Simulation summary

## LiNbO3-type zinc metatitanate, Zr(Zn), sublattice concentration 1/8
DFT (PBEsol) results
remark: doubtful: two programs disagree under PBEsol
total spin moment m_s of the cell: 1.999 μ_B
maximum local spin moment: 0.263 μ_B

## YAP (yttrium orthoaluminate), H(O) (5-fold site), with 8.33% hydrogen
revTPSS results
total spin moment m_s of the cell: 1 μ_B
maximum local spin moment: 0.233 μ_B

## ScAlN2 [R3m], neutral Sc vacancy (site 1 of 2), 32-atom cell
AM05 results
remark: doubtful: the moment doesn't fit the electron count, so bands are partly filled on this k-mesh
total spin moment m_s of the cell: 1.863 μ_B
maximum local spin moment: 0.371 μ_B

## (11-20) AlTi4SiC2 surface [P-6m2], 4.5 Å thick film
HSE12 results
computed bandgap energy: 0.00 eV

## GaHgTeI, freestanding sheet
hybrid DFT (HSE06) results
remark: doubtful
ionisation energy: 6.00 eV

## Pd2Au3Cu [C2/m], neutral Au-on-Pd antisite (site 3 of 3), 36-atom cell
HSEsol results
electronic density of states near the Fermi level (within about 0.4 eV): 0.261 states/eV per atom

## MgSc4Al5 [P4/mmm], (101) surface, 6.2 Å film
DFT (r2SCAN) results
electronic density of states near the Fermi level (within about 0.2 eV): 0.817 states/eV per atom

## (110) Mn2TaSi surface [Fm-3m], 8.2 Å thick film
DFT (r2SCAN) results
electronic density of states near the Fermi level (within about 0.2 eV): 0.556 states/eV per atom
electron spin polarization in an energy window around E_F: -19.62 %
maximum local spin moment: 2.685 μ_B

## Cu4C4N4SeS3 [Cm]
hybrid DFT (HSE06) results
calculated density: 2.977 g/cc
⟨d_NN⟩: 1.487 angstrom
length of lattice vector a: 23.06 angstrom
b-axis lattice constant: 3.946 angstrom
unit cell dimension c: 6.846 angstrom
β (conventional cell): 107.2 °

## Ag7Co9 [P3m1]
DFT (LDA) results
electronic density of states near the Fermi level (within about 0.4 eV): 0.936 states/eV per atom
electron spin polarization in an energy window around E_F: -52.90 %
maximum local spin moment: 1.654 μ_B

## tetragonal zircon bismuth vanadate [I4_1/amd], Br(O), sublattice concentration 1/24
DFT (r2SCAN) results
remark: doubtful
computed largest gap near E_F: 1.901 eV

## InGa2AlP4 [P3m1], (11-20) surface, 9.8 Å film
hybrid DFT (HSE06) results
electron affinity: 3.67 eV

## Al8CoRu7 [Cmmm], Co(Ru)× (site 1 of 4), 32-atom host supercell
DFT (r2SCAN) results
average outward movement of the atoms coordinating the defect site: -0.028 angstrom
maximum host-atom displacement Δr_max: 0.029 angstrom

## PbSbO2I [Cmcm]
DFT (r2SCAN) results
remark: doubtful: two programs disagree under PBEsol
average electron effective mass: 0.36 m0

## perovskite AlTi3C, Ta(Ti), sublattice concentration 1/24
DFT (PBEsol) results
substitution energy: 0.69 eV

## CdRe3Ge2 [P6/mmm]
HISS results
computed bandgap energy: 0.00 eV